Computed values

crystal	system	method	remark	result
the gas-phase dissociation MoS3⁺ (rearranged) → MoS2 + S⁺	-	ωB97M-V//ωB97X-D3(BJ)	not checked against measurements; unsure, as CCSD(T) disagrees; the double hybrid and the other functionals disagree; spin-contaminated	dissociation energy at 0 K 6.07 eV
an isolated pair of neutral Na atoms	lowest electronic state found, classical scattering by the repulsive part of the potential, by centre-of-mass energy	scalar-relativistic Hartree-Fock	not checked against measurements	transport cross section at 100 eV 2.32 Å²; transport cross section at 300 eV 1.17 Å²; transport cross section at 1000 eV 0.469 Å²; transport cross section at 3000 eV 0.187 Å²
SiOCH(CH$_3$)$_2$ adsorbed on C49 TiSi$_2$(021) with Si termination (a < c < b setting)	-	rev-vdW-DF2	this method missed its lab check	formation energy relative to CH$_4$(g), H$_2$O(g), SiH$_4$(g) and H$_2$(g) 0.46 eV
a-Al$_2$O$_3$ slab with 7.2 surface OH per nm²	MoO2Cl2 adsorbed on a full inhibitor layer of (diethylamino)trimethylsilane (bound by SiMe3(NEt2) + H* → SiC3H9* + C4H11N; 2.7 per nm²), less one molecule per cell,, 1.11 nm² of surface per supercell	transition-state theory on ωB97M-V//r²SCAN+rVV10	not checked against measurements; one patch of a glass that a learned potential made; the slab has a lower form; with estimated vibrations	Arrhenius E$_a$ for molecular desorption at 400 °C 1.25 eV; 250 °C rate constant for desorption as the intact molecule, as log10(k/s⁻¹) 5.7; 400 °C rate constant for desorption as the intact molecule, as log10(k/s⁻¹) 8.5; 550 °C rate constant for desorption as the intact molecule, as log10(k/s⁻¹) 10.1